DFT results

Q: What does r2SCAN+rVV10 give for CsAu3Ga4 in P4/mmm?
A: The ΔEf is -0.2 eV atom⁻¹.

Q: What does DFT-r2SCAN give for MnSiTb in #129?
A: The ΔEf is -0.7 eV atom⁻¹.

Task: estimate the DFT-r2SCAN result for MnPt₈Sn₈Zr₇ in #216.
Answer: ΔEf -1.0 eV atom⁻¹

Q: What does r2SCAN+rVV10 give for Cs₂Ir₃Sb₃ in #193?
A: The ΔEf is -0.1 eV atom⁻¹.